B2Ru5WZr2 in P4/mbm was studied in DFT-r2SCAN, where its average Zr Bader charge equals 1.72 e, its average W Bader charge equals 0.70 e, its average Ru Bader charge equals -0.67 e and its average B Bader charge equals -0.38 e.

Ca3BN3 in P4/mmm was studied in DFT-r2SCAN, where its average Ca Bader charge equals 1.45 e, its average B Bader charge equals 2.08 e and its average N Bader charge equals -2.14 e.

Within DFT-r2SCAN, Ba4InPd in P2_1/m is found to have an average Ba Bader charge of 0.94 e, an average Pd Bader charge of -1.74 e and an average In Bader charge of -2.02 e.

C12H7ClFN3 in P-1 was studied in r²SCAN+rVV10, where its average C Bader charge equals 0.25 e, its average H Bader charge equals 0.10 e, its average N Bader charge equals -0.95 e, its average Cl Bader charge equals -0.21 e and its average F Bader charge equals -0.70 e.

Within DFT-r2SCAN, Cu2Pt5Y2Zn in P4/mbm is found to have an average Y Bader charge of 1.84 e, an average Pt Bader charge of -0.85 e, an average Cu Bader charge of 0.04 e and an average Zn Bader charge of 0.51 e.

Al4Ca2NiSn2 in I4/mmm was studied in DFT-r2SCAN, where its average Ca Bader charge equals 1.31 e, its average Ni Bader charge equals -3.19 e, its average Al Bader charge equals 1.15 e and its average Sn Bader charge equals -2.01 e.

Within DFT-r2SCAN, IrSb2 in P21/c is found to have an average Ir Bader charge of -0.84 e and an average Sb Bader charge of 0.42 e.

F5O2Ru in Immm was studied in r²SCAN+rVV10, where its average Ru Bader charge equals 2.48 e, its average O Bader charge equals 0.07 e and its average F Bader charge equals -0.52 e.

In3NiSn2Y3 in P-62m was studied in DFT-r2SCAN, where its average Y Bader charge equals 1.57 e, its average Ni Bader charge equals -0.90 e, its average In Bader charge equals -0.30 e and its average Sn Bader charge equals -1.46 e.

Within DFT-r2SCAN, PSe3Ti3 in I4_132 is found to have an average Ti Bader charge of 1.59 e, an average P Bader charge of -1.74 e and an average Se Bader charge of -1.01 e.

Within DFT-r2SCAN, Ge6Mn4Zr in Fmm2 is found to have an average Zr Bader charge of 1.57 e, an average Mn Bader charge of 0.13 e and an average Ge Bader charge of -0.35 e.

Cs2HgZnF6 in Fm-3m was studied in DFT-r2SCAN, where its average Cs Bader charge equals 0.92 e, its average Hg Bader charge equals 1.30 e, its average Zn Bader charge equals 1.52 e and its average F Bader charge equals -0.78 e.

Cu2F9Rb3Zn in C2 was studied in r²SCAN+U, where its average Rb Bader charge equals 0.90 e, its average Cu Bader charge equals 1.43 e, its average Zn Bader charge equals 1.52 e and its average F Bader charge equals -0.79 e.

B2Mn5NbSc2 in P4/mbm was studied in DFT-r2SCAN, where its average Sc Bader charge equals 1.48 e, its average Nb Bader charge equals 0.22 e, its average Mn Bader charge equals -0.17 e and its average B Bader charge equals -1.17 e.

Within r²SCAN+rVV10, NS3Te3Y8 in R-3m is found to have an average Y Bader charge of 1.58 e, an average N Bader charge of -2.16 e, an average Te Bader charge of -1.56 e and an average S Bader charge of -1.92 e.

FePd12Ti3 in P4/mmm was studied in DFT-r2SCAN, where its average Ti Bader charge equals 1.59 e, its average Fe Bader charge equals 0.83 e and its average Pd Bader charge equals -0.47 e.

AgIn2La in Cmcm was studied in DFT-r2SCAN, where its average La Bader charge equals 1.39 e, its average Ag Bader charge equals -0.74 e and its average In Bader charge equals -0.33 e.

Within DFT-r2SCAN, Ir2La3Mg3Pd in P-62m is found to have an average La Bader charge of 1.31 e, an average Mg Bader charge of 1.35 e, an average Ir Bader charge of -2.46 e and an average Pd Bader charge of -3.05 e.

Within r²SCAN+rVV10, C9H9ClN4O in P-1 is found to have an average C Bader charge of 0.39 e, an average H Bader charge of 0.16 e, an average O Bader charge of -1.26 e, an average N Bader charge of -0.84 e and an average Cl Bader charge of -0.26 e.

Within r²SCAN+U, BaMnCr2O8 in P-3m1 is found to have an average Ba Bader charge of 1.70 e, an average Mn Bader charge of 1.71 e, an average Cr Bader charge of 2.20 e and an average O Bader charge of -0.97 e.

Within r²SCAN+U, KO4Rb2U in C2/m is found to have an average Rb Bader charge of 0.82 e, an average K Bader charge of 0.82 e, an average U Bader charge of 2.72 e and an average O Bader charge of -1.29 e.

FeNi14Ta in P4/mmm was studied in DFT-r2SCAN, where its average Ta Bader charge equals 1.31 e, its average Fe Bader charge equals 0.60 e and its average Ni Bader charge equals -0.14 e.

Within DFT-r2SCAN, Al2Cu6Mg in C2/c is found to have an average Mg Bader charge of 1.58 e, an average Cu Bader charge of -0.78 e and an average Al Bader charge of 1.55 e.

Mn5P3U in Pnma was studied in DFT-r2SCAN, where its average U Bader charge equals 1.46 e, its average Mn Bader charge equals 0.54 e and its average P Bader charge equals -1.38 e.